First-principles data

ordered In0.25Ga0.75Se0.75S0.25 [Pm], nanosheet, 1-layer-thick film by r2SCAN+D3(BJ) → formation enthalpy -0.6 eV per atom